Computed values

Q: What does HSE give for LiIO4 (P21/c)?
A: The calculated VBM–CBM gap is 2.59 eV.

Task: estimate the HSE result for the indium niobium technetium telluride In2Nb3Tc3Te6 (P-6).
Answer: calculated VBM–CBM gap 0.80 eV

Task: estimate the r²SCAN result for the actinium iron antimonide Ac3FeSb6 (C222).
Answer: calculated VBM–CBM gap 0.00 eV

Task: estimate the r2SCAN+rVV10 result for ReBaO3Cl3 (Pmn2_1).
Answer: calculated VBM–CBM gap 2.78 eV

Q: What does HSE give for anti-CdI2-type Ag2F?
A: The calculated VBM–CBM gap is 0.00 eV.
As measured, it has a band gap of 0 eV (hexagonal, a metal, no gap).

Task: estimate the HSEsol result for Rb2CuAuBr6 (C2/m).
Answer: calculated VBM–CBM gap 1.29 eV

Q: What does HSE give for SiHS (R3)?
A: The calculated VBM–CBM gap is 3.16 eV.

Q: What does HSE give for the barium calcium bromide BaCa2Br6 (Pbcn)?
A: The calculated VBM–CBM gap is 5.76 eV.

Q: What does HSE give for M-fergusonite NbLuO4?
A: The calculated VBM–CBM gap is 5.22 eV.

Q: What does r²SCAN give for the sodium lithium vanadium oxide NaLi2VO4 (Pc)?
A: The calculated VBM–CBM gap is 4.34 eV.

Q: What does HSE give for the rubidium titanium fluoride Rb2TiF6 (P6_3mc)?
A: The calculated VBM–CBM gap is 7.26 eV.

Q: What does r2SCAN+rVV10 give for the barium indium telluride BaIn2Te4 (I422)?
A: The calculated VBM–CBM gap is 1.17 eV.

Task: estimate the HSE result for NiSiAs (P2_1/c).
Answer: calculated VBM–CBM gap 0.00 eV

Task: estimate the HSE result for Ti2O3(SO4) (Cccm).
Answer: calculated VBM–CBM gap 5.12 eV

Task: estimate the r²SCAN result for the gadolinium thorium oxide Gd2Th3O9 (P-3m1).
Answer: calculated VBM–CBM gap 4.35 eV

Q: What does r²SCAN give for RbLaTi2O6 (Pmm2)?
A: The calculated VBM–CBM gap is 2.51 eV.